the reaction BCl<sub>2</sub>(PH<sub>3</sub>)(g) + e⁻ → BCl<sub>2</sub>⁻(g) + PH<sub>3</sub>(g) was studied in r2SCAN-D4//ωB97X-D3(BJ) (remark: not checked against measurements), where its thermochemical threshold energy at 0 K equals -0.16 eV. the reaction BCl<sub>2</sub>(NH<sub>2</sub>)(g) + e⁻ → BCl<sub>2</sub>⁻(g) + NH<sub>2</sub>(g) was studied in B2GP-PLYP-D3(BJ)//ωB97X-D3(BJ) (remark: not checked against measurements), where its thermochemical threshold energy at 0 K equals 4.50 eV. the gas-phase dissociative electron attachment e⁻ + SiEt2Cl → SiEt2 + Cl⁻ was studied in B2GP-PLYP-D3(BJ)//ωB97X-D3(BJ) (remark: not checked against measurements), where its thermochemical threshold energy at 0 K equals 0.33 eV. Within ωB97M-V//ωB97X-D3(BJ), the gas-phase ion-pair formation e⁻ + GeCl2(PH3) → GeCl(PH3)⁺ + Cl⁻ + e⁻ (remark: not checked against measurements) is found to have a thermochemical threshold energy at 0 K of 6.91 eV.